Calculated properties

Rb2AgInF6 (Fm-3m, No. 225)
functional: DFT (r2SCAN)
nearest neighbours (In–F): 2.07 Å
nearest neighbours (Ag–F): 2.39 Å
nearest neighbours (Rb–F): 3.16 Å

ZnMoO4 (C2/m, No. 12)
functional: DFT (r2SCAN)
nearest neighbours (Mo–O): 1.74 Å
nearest neighbours (Zn–O): 2.02 Å

C12H15ClN4O7 (P-1, No. 2)
functional: r2SCAN+rVV10
nearest neighbours (H–O): 0.97 Å
nearest neighbours (H–N): 1.02 Å
nearest neighbours (C–H): 1.08 Å
nearest neighbours (C–O): 1.21 Å
nearest neighbours (C–N): 1.31 Å
nearest neighbours (C–C): 1.39 Å

SrNpZrO6 (P-31c, No. 163)
functional: r2SCAN+U
nearest neighbours (Np–O): 2.07 Å
nearest neighbours (Zr–O): 2.11 Å
nearest neighbours (Sr–O): 2.56 Å

Cs3RbMn2Cl8 (P-3m1, No. 164)
functional: r2SCAN+U+rVV10
nearest neighbours (Mn–Cl): 2.31 Å
nearest neighbours (Rb–Cl): 3.05 Å
nearest neighbours (Cs–Cl): 3.27 Å

LaSb3 (Pm-3m)
functional: r2SCAN+rVV10
nearest neighbours (La–Sb): 3.40 Å

K3BiAs6Se12 (P-3, No. 147)
functional: r2SCAN+rVV10
nearest neighbours (As–Se): 2.35 Å
nearest neighbours (Bi–Se): 2.97 Å
nearest neighbours (K–Se): 3.26 Å

Sr3CaCu2O6 (Cm, No. 8)
functional: r2SCAN+U
nearest neighbours (Cu–O): 1.94 Å
nearest neighbours (Ca–O): 2.43 Å
nearest neighbours (Sr–O): 2.45 Å

UHf3N4 (R-3m, No. 166)
functional: DFT (r2SCAN)
nearest neighbours (Hf–N): 2.21 Å
nearest neighbours (U–N): 2.48 Å

La2AgGa7 (P-4m2)
functional: DFT (r2SCAN)
nearest neighbours (Ga–Ga): 2.47 Å
nearest neighbours (Ag–Ga): 2.61 Å
nearest neighbours (La–Ga): 3.35 Å

V2CS (P63/mmc)
functional: DFT (r2SCAN)
nearest neighbours (V–C): 2.06 Å
nearest neighbours (V–S): 2.46 Å

CaCuF4 (I41/a)
functional: r2SCAN+U
nearest neighbours (Cu–F): 1.90 Å
nearest neighbours (Ca–F): 2.29 Å

Ga(OH)3 (R-3, No. 148)
functional: DFT (r2SCAN)
nearest neighbours (O–H): 0.98 Å
nearest neighbours (Ga–O): 1.96 Å

SrCa2Pd3Pt6 (R-3m, No. 166)
functional: DFT (r2SCAN)
nearest neighbours (Pd–Pt): 2.67 Å
nearest neighbours (Ca–Pt): 3.08 Å
nearest neighbours (Sr–Pd): 3.11 Å

RuCu3Zn4 (P4/mmm, No. 123)
functional: DFT (r2SCAN)
nearest neighbours (Cu–Zn): 2.54 Å
nearest neighbours (Ru–Zn): 2.58 Å

Hg3UF6 (P-31m, No. 162)
functional: r2SCAN+rVV10
nearest neighbours (U–F): 2.08 Å
nearest neighbours (Hg–Hg): 2.92 Å

HfCu2Zn3 (P6/mmm, No. 191)
functional: DFT (r2SCAN)
nearest neighbours (Zn–Zn): 2.46 Å
nearest neighbours (Cu–Zn): 2.49 Å
nearest neighbours (Hf–Cu): 2.84 Å

ZnTiMo(PO4)3 (R3c, No. 161)
functional: r2SCAN+U
nearest neighbours (P–O): 1.49 Å
nearest neighbours (Ti–O): 1.89 Å
nearest neighbours (Mo–O): 2.04 Å
nearest neighbours (Zn–O): 2.13 Å

C21H13ClO (P-1, No. 2)
functional: r2SCAN+rVV10
nearest neighbours (C–H): 1.08 Å
nearest neighbours (C–O): 1.23 Å
nearest neighbours (C–C): 1.36 Å
nearest neighbours (C–Cl): 1.74 Å

Ca3Pd7Ag2 (R-3m, No. 166)
functional: DFT (r2SCAN)
nearest neighbours (Pd–Pd): 2.68 Å
nearest neighbours (Pd–Ag): 2.75 Å
nearest neighbours (Ca–Pd): 3.08 Å
nearest neighbours (Ca–Ag): 3.13 Å

monoclinic V6C5 (C2/m)
functional: DFT (r2SCAN)
nearest neighbours (V–C): 1.92 Å

C16H16ClNO2S2 (Pc, No. 7)
functional: r2SCAN+rVV10
nearest neighbours (C–H): 1.08 Å
nearest neighbours (C–O): 1.21 Å
nearest neighbours (C–N): 1.34 Å
nearest neighbours (C–C): 1.36 Å
nearest neighbours (C–S): 1.67 Å
nearest neighbours (C–Cl): 1.73 Å

HfTiIr2Sb2 (Pm, No. 6)
functional: DFT (r2SCAN)
nearest neighbours (Ir–Sb): 2.64 Å
nearest neighbours (Ti–Ir): 2.64 Å
nearest neighbours (Hf–Ir): 2.71 Å

Mg2Ir2Sn (Immm)
functional: DFT (r2SCAN)
nearest neighbours (Ir–Ir): 2.52 Å
nearest neighbours (Ir–Sn): 2.62 Å
nearest neighbours (Mg–Ir): 2.80 Å